Bi₃Se₂Te₂ in C2/m by r2SCAN+rVV10 -> single-crystal elastic constant C44 4.7 GPa, single-crystal elastic constant C55 4.0 GPa, single-crystal elastic constant C66 7.9 GPa, single-crystal elastic constant C15 4.0 GPa, single-crystal elastic constant C25 2.9 GPa, single-crystal elastic constant C35 5.1 GPa
C₂₅H₃₄O₃ in P1 by r2SCAN+rVV10 -> single-crystal elastic constant C24 -4.5 GPa, single-crystal elastic constant C25 2.2 GPa, single-crystal elastic constant C26 0.1 GPa, single-crystal elastic constant C34 -2.5 GPa, single-crystal elastic constant C35 1.2 GPa, single-crystal elastic constant C36 -2.2 GPa
Ca₃O₁₂Si₃V₂ in P1̄ by r2SCAN+U -> single-crystal elastic constant C45 -7.9 GPa, single-crystal elastic constant C46 1.9 GPa, single-crystal elastic constant C56 -2.2 GPa
HfTa14Nb in Cmmm by r²SCAN -> single-crystal elastic constant C11 254 GPa, single-crystal elastic constant C12 164 GPa, single-crystal elastic constant C13 162 GPa, single-crystal elastic constant C22 274 GPa, single-crystal elastic constant C23 139 GPa, single-crystal elastic constant C33 276 GPa
SrNiPdAs2 in I4/mmm by r²SCAN -> single-crystal elastic constant C11 146 GPa, single-crystal elastic constant C12 78.6 GPa, single-crystal elastic constant C13 69.0 GPa, single-crystal elastic constant C33 174 GPa, single-crystal elastic constant C44 54.3 GPa, single-crystal elastic constant C66 38.5 GPa
Ga₂MgSc₃ in P3̄m1 by r²SCAN -> single-crystal elastic constant C11 153 GPa, single-crystal elastic constant C12 46.2 GPa, single-crystal elastic constant C13 21.4 GPa, single-crystal elastic constant C33 168 GPa, single-crystal elastic constant C44 32.3 GPa, single-crystal elastic constant C14 -25.0 GPa
BaGaIr in P4/nmm by r2SCAN+rVV10 -> single-crystal elastic constant C11 117 GPa, single-crystal elastic constant C12 32.5 GPa, single-crystal elastic constant C13 15.8 GPa, single-crystal elastic constant C33 27.1 GPa, single-crystal elastic constant C44 11.0 GPa, single-crystal elastic constant C66 45.6 GPa
Ge₂Pt₇Sc in I4/mmm by r²SCAN -> single-crystal elastic constant C11 289 GPa, single-crystal elastic constant C12 179 GPa, single-crystal elastic constant C13 163 GPa, single-crystal elastic constant C33 273 GPa, single-crystal elastic constant C44 64.2 GPa, single-crystal elastic constant C66 112 GPa
AsCoIn in Pmn2₁ by r²SCAN -> single-crystal elastic constant C44 86.3 GPa, single-crystal elastic constant C55 56.1 GPa, single-crystal elastic constant C66 43.6 GPa
18H-CSi by r²SCAN -> single-crystal elastic constant C11 525 GPa, single-crystal elastic constant C12 110 GPa, single-crystal elastic constant C13 51.2 GPa, single-crystal elastic constant C33 575 GPa, single-crystal elastic constant C44 173 GPa, single-crystal elastic constant C14 -0.1 GPa
YTi2TaO8 in C2/m by r²SCAN -> single-crystal elastic constant C46 -0.2 GPa
LaPt2Zn in R-3m by r²SCAN -> single-crystal elastic constant C11 174 GPa, single-crystal elastic constant C12 82.6 GPa, single-crystal elastic constant C13 82.8 GPa, single-crystal elastic constant C33 136 GPa, single-crystal elastic constant C44 34.1 GPa, single-crystal elastic constant C14 3.2 GPa
C₁₆H₁₇NO₄SZn in P2₁ by r2SCAN+rVV10 -> single-crystal elastic constant C46 -0.2 GPa
AlRhYb in Pnma by r²SCAN -> single-crystal elastic constant C44 52.6 GPa, single-crystal elastic constant C55 37.7 GPa, single-crystal elastic constant C66 33.5 GPa
AgF₃Ni in Cmcm by r2SCAN+U -> single-crystal elastic constant C11 146 GPa, single-crystal elastic constant C12 64.5 GPa, single-crystal elastic constant C13 62.5 GPa, single-crystal elastic constant C22 99.0 GPa, single-crystal elastic constant C23 87.3 GPa, single-crystal elastic constant C33 171 GPa
AsNpS in P2₁/m by r²SCAN -> single-crystal elastic constant C44 42.3 GPa, single-crystal elastic constant C55 48.4 GPa, single-crystal elastic constant C66 86.5 GPa, single-crystal elastic constant C15 1.8 GPa, single-crystal elastic constant C25 -1.9 GPa, single-crystal elastic constant C35 -1.7 GPa
CoF₅Mg in C2/c by r2SCAN+U -> single-crystal elastic constant C46 29.4 GPa
BPSe₄ in I222 by r2SCAN+rVV10 (remark: elastically unstable) -> single-crystal elastic constant C11 144 GPa, single-crystal elastic constant C12 -1.2 GPa, single-crystal elastic constant C13 5.3 GPa, single-crystal elastic constant C22 17.8 GPa, single-crystal elastic constant C23 10.9 GPa, single-crystal elastic constant C33 17.4 GPa
GeRh₄Sb₃ in Pm by r²SCAN -> single-crystal elastic constant C11 235 GPa, single-crystal elastic constant C12 148 GPa, single-crystal elastic constant C13 111 GPa, single-crystal elastic constant C22 215 GPa, single-crystal elastic constant C23 109 GPa, single-crystal elastic constant C33 200 GPa
CuGe₃Sc₃ in C2/m by r²SCAN -> single-crystal elastic constant C44 76.9 GPa, single-crystal elastic constant C55 56.7 GPa, single-crystal elastic constant C66 62.6 GPa, single-crystal elastic constant C15 -0.4 GPa, single-crystal elastic constant C25 4.8 GPa, single-crystal elastic constant C35 -0.2 GPa
Hf₂Mg₃Ni₂ in Cmmm by r²SCAN -> single-crystal elastic constant C11 121 GPa, single-crystal elastic constant C12 54.4 GPa, single-crystal elastic constant C13 78.6 GPa, single-crystal elastic constant C22 103 GPa, single-crystal elastic constant C23 17.1 GPa, single-crystal elastic constant C33 147 GPa
BaF₇GaMn in C2/c by r2SCAN+U -> single-crystal elastic constant C46 -5.7 GPa
ClHg₂P₃ in C2/c by r²SCAN -> single-crystal elastic constant C46 -11.5 GPa
Cu₄ScTi₂ in I4/mmm by r²SCAN -> single-crystal elastic constant C11 170 GPa, single-crystal elastic constant C12 118 GPa, single-crystal elastic constant C13 103 GPa, single-crystal elastic constant C33 191 GPa, single-crystal elastic constant C44 72.7 GPa, single-crystal elastic constant C66 101 GPa
CuGa₃Hf₂ in Cm by r²SCAN -> single-crystal elastic constant C11 238 GPa, single-crystal elastic constant C12 116 GPa, single-crystal elastic constant C13 46.0 GPa, single-crystal elastic constant C22 199 GPa, single-crystal elastic constant C23 115 GPa, single-crystal elastic constant C33 230 GPa
CaPd4Bi12 in Im-3 by r2SCAN+rVV10 -> single-crystal elastic constant C11 112 GPa, single-crystal elastic constant C12 50.2 GPa, single-crystal elastic constant C44 11.4 GPa
Ba₂S₃Y in C2/m by r2SCAN+rVV10 -> single-crystal elastic constant C46 18.8 GPa
BaSm₂Te₄ in Pnma by r2SCAN+rVV10 -> single-crystal elastic constant C11 58.8 GPa, single-crystal elastic constant C12 25.5 GPa, single-crystal elastic constant C13 26.6 GPa, single-crystal elastic constant C22 73.6 GPa, single-crystal elastic constant C23 32.8 GPa, single-crystal elastic constant C33 73.8 GPa
Au₂La₃Si₄ in C2/m by r²SCAN -> single-crystal elastic constant C44 62.2 GPa, single-crystal elastic constant C55 57.7 GPa, single-crystal elastic constant C66 59.8 GPa, single-crystal elastic constant C15 -17.2 GPa, single-crystal elastic constant C25 -5.1 GPa, single-crystal elastic constant C35 -18.0 GPa
Co₃O₈Sr₂ in P1̄ by r2SCAN+U -> single-crystal elastic constant C11 244 GPa, single-crystal elastic constant C12 100 GPa, single-crystal elastic constant C13 96.5 GPa, single-crystal elastic constant C22 222 GPa, single-crystal elastic constant C23 80.4 GPa, single-crystal elastic constant C33 217 GPa
Au6ZnBi in P4/mmm by r²SCAN (remark: elastically unstable) -> single-crystal elastic constant C11 120 GPa, single-crystal elastic constant C12 135 GPa, single-crystal elastic constant C13 111 GPa, single-crystal elastic constant C33 109 GPa, single-crystal elastic constant C44 -12.1 GPa, single-crystal elastic constant C66 21.3 GPa
Ba₂S₅Te₂ in P1̄ by r2SCAN+rVV10 -> single-crystal elastic constant C45 -0.1 GPa, single-crystal elastic constant C46 0.7 GPa, single-crystal elastic constant C56 3.4 GPa